First-principles data

Crystal; Case; Theory; Remark; Result
interstitially incorporated O₂ molecule in underdense amorphous InGaZnO₄ (density 4.75 g cm⁻³); at a site beside a void where it rests at charge 0 as a triplet O2 molecule, with O bonded to no metal, and O bonded to Zn at 2.49 Å; r2SCAN; "a learned potential made the glass; not checked against measurements, and a related check on crystals missed; one site in one model"; "(-2/0) CTL below the CBM 0.08 eV; (-1/0) CTL below the CBM 0.39 eV; (-2/-1) CTL below the CBM -0.23 eV"
interstitial H in amorphous In-Ga-Zn-O with an In:Ga:Zn atomic ratio of 5:1:3; 168-atom sample no. 3; HSE06; "a learned potential made the glass; not checked against measurements; the RPA puts such levels lower in energy"; (+1/-1) transition level below the conduction band minimum (most stable site for each charge state, hydride only for charge -1) -1.31 eV
F dopant at the O site of amorphous Ga-Zn-O with cation ratio Ga:Zn = 1:5; at an O site originally bonded to Zn at 1.82 Å, Zn at 2.05 Å, Zn at 2.12 Å, Zn at 2.18 Å; HSE06 (relaxed in HSE06); "a learned potential made the glass; not checked against measurements; one site in one model"; (-1/+1) CTL below the CBM -0.15 eV
interstitial O in amorphous In-Ga-Zn-O with an In:Ga:Zn atomic ratio of 2:1:3; at a site where it rests at charge 0 as a peroxide ion, with O bonded to Zn at 2.14 Å, In at 2.27 Å, In at 2.34 Å, and O bonded to Zn at 2.06 Å, Zn at 2.07 Å, Ga at 2.23 Å; r2SCAN; "a learned potential made the glass; not checked against measurements, and a related check on crystals missed; the RPA puts such levels lower in energy; one site in one model; includes a lasting rearrangement of the glass"; (-2/0) CTL below the CBM 0.00 eV